Simulation summary

Compound & System & Functional & Result \\
\hline
one Xe atom on free-standing graphene with a six-atom hole (one ring) whose 6 rim atoms each carry one H & at the transition state for passing through & r²SCAN+rVV10 & guest harmonic frequency ω (highest mode, sheet held rigid) 159 cm-1; 2nd highest guest harmonic frequency in the rigid-sheet approximation 150 cm-1 \\
free-standing h-BN monolayer with one N$_{2}$ molecule on it and a four-atom pore (one N and its three neighbours removed) whose 6 edge atoms are replaced by O & at the transition state for passing through & r²SCAN+rVV10 & guest harmonic frequency ω (highest mode, sheet held rigid) 2488 cm-1; 2nd highest guest harmonic frequency in the rigid-sheet approximation 258 cm-1; fixed-sheet ν̃_harm of the 3rd highest guest mode 252 cm-1; harmonic frequency of the guest's 4th highest mode (frozen sheet) 245 cm-1; harmonic frequency of the guest's 5th highest mode (frozen sheet) 238 cm-1; magnitude of the imaginary frequency along the path for a fixed sheet 112 cm-1 \\
one He atom on free-standing graphene with a 21.8° tilt boundary of pentagons and heptagons & at the transition state for passing through & r²SCAN+rVV10 & guest harmonic frequency ω (highest mode, sheet held rigid) 1636 cm-1; 2nd highest guest harmonic frequency in the rigid-sheet approximation 1351 cm-1; magnitude of the imaginary frequency along the path for a fixed sheet 815 cm-1 \\
one NH$_{3}$ molecule on free-standing nanoporous graphene (one C6 ring removed, 6 pore-edge C atoms replaced by N) & at the transition state for passing through & r²SCAN+rVV10 & guest harmonic frequency ω (highest mode, sheet held rigid) 3674 cm-1; 2nd highest guest harmonic frequency in the rigid-sheet approximation 3668 cm-1; fixed-sheet ν̃_harm of the 3rd highest guest mode 3424 cm-1; harmonic frequency of the guest's 4th highest mode (frozen sheet) 1566 cm-1; harmonic frequency of the guest's 5th highest mode (frozen sheet) 1562 cm-1; harmonic frequency of the guest's 6th highest mode (frozen sheet) 606 cm-1 \\